Simulation summary

## wurtzite GaN (P63mc, hexagonal), Ge replacing Ga paired with the N self-interstitial, total magnetic moment 1 μB for q = +1 and 0 μB for q = 0
DD-r2SCAN results
remark: such values missed their lab check
PL FWHM (0 K, electron capture, initial charge +1): 0.41 eV
PL FWHM (0 K, hole capture, initial charge 0): 0.47 eV

## beta-Ga2O3 (C2/m), vacancy of Ga next to interstitial H, on the Ga site with 4 O neighbours at a mean 1.84 Å, net spin 2 μB at charge 0 and 1 μB at charge -1, in a metastable form at charge 0
HSE results
remark: one charge is never the lowest (negative U); the spin is unsure; such values missed their lab check
PL FWHM (0 K, electron capture, initial charge 0): 0.65 eV

## monoclinic HfO2 (P21/c, monoclinic), Fe interstitial, total magnetic moment 4 μB for q = +2 and 3 μB for q = +1
DD-r2SCAN results
remark: the host also self-traps holes; such values missed their lab check
PL FWHM (0 K, hole capture, initial charge +1): 0.52 eV

## wurtzite AlN (P63mc), Cr on Al's site, net spin 3 μB at charge 0 and 4 μB at charge -1
DD-r2SCAN results
remark: such values missed their lab check
PL FWHM (0 K, electron capture, initial charge 0): 0.62 eV
PL FWHM (0 K, hole capture, initial charge -1): 0.60 eV

## CuAu-I ordered InGaAs2 (P-4m2), Pd on Ga's site, net spin 0 μB at charge +1 and 1 μB at charge 0
HSE results
remark: such values missed their lab check
PL FWHM (0 K, electron capture, initial charge +1): 0.08 eV

## α-Al2O3 (R-3c), C on O's site, net spin 0 μB at charge +6 and 1 μB at charge +5, in a metastable form at charge +5
r²SCAN results
remark: it has rearranged away from the named sites; one charge is never the lowest (negative U); the same atoms are lower as another defect; an unsure charge correction; such values missed their lab check
PL FWHM (0 K, electron capture, initial charge +6): 0.72 eV

## sinoite (Si2N2O), Cu replacing Si, total magnetic moment 2 μB for q = -1 and 1 μB for q = -2
DD-r2SCAN results
remark: such values missed their lab check
PL FWHM (0 K, electron capture, initial charge -1): 0.59 eV
PL FWHM (0 K, hole capture, initial charge -2): 0.57 eV

## rutile GeO2 (P42/mnm, tetragonal), As replacing Ge, total magnetic moment 1 μB for q = 0 and 0 μB for q = -1
DD-r2SCAN results
remark: one charge is never the lowest (negative U); such values missed their lab check
PL FWHM (0 K, hole capture, initial charge -1): 0.69 eV

## cubic diamond (C), substitutional Re, total magnetic moment 1 μB for q = 0 and 0 μB for q = -1
HSE results
remark: such values missed their lab check
PL FWHM (0 K, electron capture, initial charge 0): 0.13 eV
PL FWHM (0 K, hole capture, initial charge -1): 0.12 eV

## anatase TiO2 (I41/amd, tetragonal), Bi replacing Ti, total magnetic moment 0 μB for q = +1 and 1 μB for q = 0
DD-r2SCAN results
remark: one charge is never the lowest (negative U); the host also self-traps holes; such values missed their lab check
PL FWHM (0 K, hole capture, initial charge 0): 0.61 eV

## 4H-SiC (P63mc), S on C's site next to a vacancy of Si, on the hexagonal site of Si and the quasi-cubic site of C, net spin 1 μB at charge +1 and 2 μB at charge 0
r²SCAN results
remark: the spin is unsure; may be a broken-symmetry spin state; such values missed their lab check
PL FWHM (0 K, electron capture, initial charge +1): 0.31 eV
PL FWHM (0 K, hole capture, initial charge 0): 0.35 eV

## bixbyite In2O3, N interstitial, total magnetic moment 2 μB for q = +1 and 1 μB for q = 0
DD-r2SCAN results
remark: the host also self-traps holes; such values missed their lab check
PL FWHM (0 K, hole capture, initial charge 0): 0.51 eV

## diamond cubic Si (Fd-3m), Al on Si's site next to N on Si's site, net spin 0 μB at charge 0 and 1 μB at charge -1
r²SCAN results
remark: such values missed their lab check
PL FWHM (0 K, hole capture, initial charge -1): 0.08 eV

## zinc-blende ZnSe, Cr replacing Zn, total magnetic moment 3 μB for q = +1 and 4 μB for q = 0
DD-r2SCAN results
remark: such values missed their lab check
PL FWHM (0 K, electron capture, initial charge +1): 0.19 eV
PL FWHM (0 K, hole capture, initial charge 0): 0.18 eV

## zinc-blende ZnS, Ti replacing Zn, total magnetic moment 1 μB for q = +1 and 2 μB for q = 0
HSE results
remark: such values missed their lab check
PL FWHM (0 K, electron capture, initial charge +1): 0.26 eV
PL FWHM (0 K, hole capture, initial charge 0): 0.26 eV

## HfSiO4 (I41/amd), Co on Hf's site, net spin 5 μB at charge 0 and 4 μB at charge -1
HSE results
remark: such values missed their lab check
PL FWHM (0 K, electron capture, initial charge 0): 0.60 eV

## zinc-blende GaAs (F-43m, cubic), Si replacing As paired with a missing Ga atom, total magnetic moment 1 μB for q = -1 and 0 μB for q = -2
HISS results
remark: one charge is never the lowest (negative U); such values missed their lab check
PL FWHM (0 K, electron capture, initial charge -1): 0.17 eV
PL FWHM (0 K, hole capture, initial charge -2): 0.08 eV

## quartz (SiO2) (P3221, trigonal), missing O atom paired with a missing O atom, N↑ − N↓ equivalent to 0 μB at q = 0 and 1 μB at q = -1, higher-lying local minimum at q = 0
HSE results
remark: such values missed their lab check
PL FWHM (0 K, hole capture, initial charge -1): 0.59 eV

## β-Si3N4 (P63/m, hexagonal), B replacing Si paired with Si on the N site, N site, CN = 3 (Si), d_avg = 1.73 Å, M = 0 μB (q = +2), 1 μB (q = +1)
HSE results
remark: such values missed their lab check
PL FWHM (0 K, electron capture, initial charge +2): 0.61 eV

## h-BN (P63/mmc, hexagonal), Mg replacing B, total magnetic moment 2 μB for q = +1 and 1 μB for q = 0
HSE results
remark: it has rearranged away from the named sites; such values missed their lab check
PL FWHM (0 K, electron capture, initial charge +1): 0.48 eV

## monoclinic ZrO2 (P21/c), C on O's site, on the O site with 3 Zr neighbours at a mean 2.09 Å, net spin 2 μB at charge +2 and 1 μB at charge +1, in a metastable form at charge +2
DD-r2SCAN results
remark: one charge is never the lowest (negative U); the host also self-traps holes; such values missed their lab check
PL FWHM (0 K, hole capture, initial charge +1): 0.54 eV

## wurtzite ZnO, As replacing O, N↑ − N↓ equivalent to 1 μB at q = +2 and 2 μB at q = +1, higher-lying local minimum at q = +2
HISS results
remark: one charge is never the lowest (negative U); a lower electronic state was found; such values missed their lab check
PL FWHM (0 K, electron capture, initial charge +2): 0.39 eV

## zinc-blende GaP (F-43m), Ta on Ga's site, net spin 2 μB at charge 0 and 1 μB at charge -1
r²SCAN results
remark: the spin is unsure; such values missed their lab check
PL FWHM (0 K, hole capture, initial charge -1): 0.11 eV

## A-type La2O3, Ni replacing La, N↑ − N↓ equivalent to 2 μB at q = -1 and 1 μB at q = -2, higher-lying local minimum at q = -1
DD-r2SCAN results
remark: it has rearranged away from the named sites; such values missed their lab check
PL FWHM (0 K, electron capture, initial charge -1): 0.47 eV